DFT results

DFT-r2SCAN predicts that CaO4Rh2 (Fd-3m) has a magnetic moment per atom of 0.00 Bohr magnetons per atom. rev-vdW-DF2 gives PbSb2Te4 (R-3m) a magnetic moment per atom of 0.00 Bohr magnetons per atom. DFT-r2SCAN gives Ru5Sb2SiZr3 (P3m1) a magnetic moment per atom of 0.00 Bohr magnetons per atom. DFT-r2SCAN gives Rh5Ge3 (Pbam) a magnetic moment per atom of 0.00 Bohr magnetons per atom. r2SCAN+rVV10 predicts that GaInMgSe2Te2 (R3m) has a magnetic moment per atom of 0.00 Bohr magnetons per atom. DFT-HSE06 gives MgN2Sn (P21/c) a magnetic moment per atom of 0.00 Bohr magnetons per atom. SCAN predicts that Nb3O6Sc (P6322) has a magnetic moment per atom of 0.00 Bohr magnetons per atom. DFT-r2SCAN gives AsPZn2 (Pca21) a magnetic moment per atom of 0.00 Bohr magnetons per atom. r2SCAN+U predicts that FeO6Ra2W (I4/mmm) has a magnetic moment per atom of 0.00 Bohr magnetons per atom. DFT-HSE06 gives Tm3YO6 (Ibca) (remark: 4f moments left out) a magnetic moment per atom of 0.00 Bohr magnetons per atom. DFT-PBEsol predicts that B2NbRu (Pmc21) has a magnetic moment per atom of 0.00 Bohr magnetons per atom. DFT-r2SCAN predicts that Bi2CSr6 (Fm-3m) has a magnetic moment per atom of 0.00 Bohr magnetons per atom.